First-principles data

| formula | space group | functional | remark | formation energy from the elements [eV per atom] |
|---|---|---|---|---|
| Sr3Ru2Se7 | I4/mmm | HSE | doubtful: it includes the strain energy of another functional's geometry | -0.97 |